Within MS2, neutral antisite W on the Mo sublattice in NbWMo2Si8 (I4/mmm) (24-atom cell, from the pure elements) (remark: doubtful: it includes the strain energy of another functional's geometry) is found to have a formation energy E_f of 0.4 eV.
A neutral K vacancy defect (18-fold site) in K3Cu3As2 (R-3m) (32-atom cell, from the pure elements) was studied in r2SCAN, where its formation energy E_f equals 1.7 eV.